compound & case & theory & remark & result \\
\hline
clean InN(0001) 2x2, In adatom model & neutral Ga atom on In's site, 1.30 nm² surface cell & HSE06-D3(BJ)//r²SCAN+rVV10 & r2SCAN+rVV10 missed its lab check & segregation energy from the fifth atomic layer to the top atomic layer (a site that bears an adatom) (negative if favourable) 0.06 eV \\
H-terminated GaN(0001)-(2×2) with N adatoms & neutral Mg atom on Ga's site, 1.05 nm² surface cell & r²SCAN+rVV10 & this method missed its lab check; the dopant has lost some of that site's bonds; the polar slab has an unscreened field & segregation energy from the fifth atomic layer to the top atomic layer (a site that bears an adatom) (negative if favourable) -0.83 eV \\
clean GaN(000-1)-2×2 with Ga adatoms & neutral O atom on N's site, 1.05 nm² cell & rev-vdW-DF2//r²SCAN+rVV10 & r2SCAN+rVV10 missed its lab check; includes a rearrangement of the surface; the polar slab has an unscreened field; the reference has a trapped carrier, so it depends on that one's depth & segregation energy from the fifth atomic layer to the top atomic layer (a site that bears an adatom) (negative if favourable) -0.73 eV; segregation energy E_seg in the third atomic layer relative to the fifth (negative if favourable) -0.46 eV \\
clean GaN(0001) 2x2, Ga adatom model & neutral Sn atom on Ga's site, 1.05 nm² surface cell & HSE06-D3(BJ)//r²SCAN+rVV10 & r2SCAN+rVV10 missed its lab check; the polar slab has an unscreened field & segregation energy from the fifth atomic layer to the top atomic layer (a site that bears an adatom) (negative if favourable) -2.30 eV; segregation energy from the fifth atomic layer to the top atomic layer (a threefold site) (negative if favourable) -2.16 eV; segregation energy E_seg in the third atomic layer relative to the fifth (negative if favourable) -0.33 eV \\
H-terminated GaN(0001)-(2×2) with N adatoms & neutral Be atom on Ga's site, 1.05 nm² surface cell & RPBE//r²SCAN+rVV10 & r2SCAN+rVV10 missed its lab check; includes a rearrangement of the surface; may include the trapping of the dopant's carrier; the polar slab has an unscreened field & segregation energy from the fifth atomic layer to the top atomic layer (a site that bears an adatom) (negative if favourable) -0.41 eV; segregation energy E_seg in the third atomic layer relative to the fifth (negative if favourable) -0.69 eV \\